Computed values

compound & space group & case & theory & result \\
\hline
Si2CGe (10-10) & P6_3mc & film thickness 8.8 Å & GGA-PBEsol & mean NN distance 2.023 Å; slab thickness d between the centres of the outermost atoms 9.300 Å; shortest interatomic contact 1.822 Å \\
AlPb & C2/m & (100) surface, 15.8 Å film & GGA-PBEsol & mean NN distance 2.967 Å; slab thickness d between the centres of the outermost atoms 13.57 Å; shortest interatomic contact 2.777 Å \\
ordered Zr0.5Ti0.5N (11-20) & R-3m & film thickness 7.8 Å & GGA-PBE & mean NN distance 2.072 Å; slab thickness d between the centres of the outermost atoms 6.152 Å; shortest interatomic contact 1.974 Å \\
ε-TaN (10-10) & P-62m & film thickness 7.5 Å & GGA-PBE & mean NN distance 2.095 Å; slab thickness d between the centres of the outermost atoms 5.634 Å; shortest interatomic contact 2.058 Å \\
MgAl2 (0 1 0) & Cmmm & film thickness 6.3 Å & GGA-PBE & mean NN distance 2.877 Å; slab thickness d between the centres of the outermost atoms 4.500 Å; shortest interatomic contact 2.827 Å \\
ordered Ta0.5Nb0.5C (11-20) & P-6m2 & film thickness 7.3 Å & LDA & mean NN distance 2.059 Å; slab thickness d between the centres of the outermost atoms 5.931 Å; shortest interatomic contact 1.999 Å \\
LaYO2I2 & Imma & sheet, 2 layers & PBE+D3(BJ) & mean NN distance 2.645 Å; thickness between the outermost atoms 15.26 Å; average spacing between adjacent layers 9.119 Å \\
Au2In3Sn & R3m & (11-20) surface, 7.0 Å film & GGA-PBEsol & mean NN distance 2.803 Å; slab thickness d between the centres of the outermost atoms 4.933 Å; shortest interatomic contact 2.746 Å \\